Calculated properties

According to DD-PBE0, diffusion of the pair of substitutional Al and a vacancy on Hf sites in bulk monoclinic HfO2 (charge -5) (remark: the same calculation in r2SCAN missed its lab check; no finite-size charge correction) has a migration energy barrier of 3.25 eV. At the DFT-HSE06 level, (Sr, Hf)-codoped w-AlN with Sr on 12.5% and Hf on 12.5% of cation sites (0 GPa, Al$_{36}$Sr$_6$Hf$_6$N$_{48}$ quasirandom supercell, single configuration) shows a v$_L$ along c at constant D of 7.68 km/s. At the DFT-r2SCAN level, Sr on Hf's site in HfZrO4 [Pc] (net spin 0 μB at charge 0 and 1 μB at charge -1) (remark: one charge is never the lowest (negative U); this method missed its lab check) shows a (0/-) thermodynamic transition level above the valence band edge of 0.34 eV and a (0/-) thermodynamic transition level below the conduction band edge of 4.12 eV. According to r2SCAN+rVV10 on r2SCAN geometries, the recoil ejection of H from the surface of H-passivated Si(111) (one H per top Si) with 10.4 per nm² of supplementary H (primary knock-on atom H in the topmost position, 1 H–Si bond to the slab, directed along the normal toward vacuum, 1.15 nm² cell, 0 K) (remark: the same calculation in r2SCAN missed its lab check on differences between elements' cohesive energies) has an energy to remove a neutral H atom to infinity without relaxation of 3.67 eV. According to r2SCAN + T-matrix and Boltzmann transport, Ce on Zn's site in ZnInGaO4 [R3m] (ordered model, charge +2, no free-carrier scattering, 1e20 defects/cm³) (remark: this method missed its lab check on dopants that give free carriers; the defect's scattering is probably a little low; the real, disordered material conducts heat much less well) has a mode-averaged phonon-defect scattering rate at ν = 0.5 THz of 0.30 ns⁻¹, a mode-averaged phonon-defect scattering rate at ν = 1 THz of 8.1 ns⁻¹, a mode-averaged phonon-defect scattering rate at ν = 1.5 THz of 160 ns⁻¹, a mode-averaged phonon-defect scattering rate at ν = 2 THz of 190 ns⁻¹, a mode-averaged phonon-defect scattering rate at ν = 3 THz of 79 ns⁻¹ and a mode-averaged phonon-defect scattering rate at ν = 4 THz of 67 ns⁻¹. At the r2SCAN+rVV10//rev-vdW-DF2 level, Mo((CH3)3CN)2 adsorbed on Mo/Si-terminated tetragonal MoSi2(110) (remark: the same calculation in rev-vdW-DF2 missed its lab check) shows a formation energy (reference phases: Mo(s), CH$_4$(g), NH$_3$(g), H$_2$(g)) of 4.82 eV. At the B3LYP-D4/C-PCM with no outer waters level, the aqueous [Ge(C$_2$H$_4$NO$_2$)$_2$(OH)$_4$]²⁻ ion (octahedral, singlet, ligand bound by 2 amine N; ligand, in any protonation state: glycinate) shows a minimum bond length between Ge and the ligand's amino N of 2.072 Å, a longest Ge–N(amine) bond length of 2.148 Å, a length of the shortest Ge–OH bond of 1.872 Å and a longest Ge–OH bond of 1.896 Å. At the r2SCAN+rVV10//rev-vdW-DF2 level, the C$_2$H$_5$* → C$_2$H$_4$* + H* step on Al-terminated D0₂₃-ZrAl$_3$(110) (remark: the same calculation in rev-vdW-DF2 missed its lab check) shows a barrier height from the adsorbed reactant to the transition state of 1.26 eV.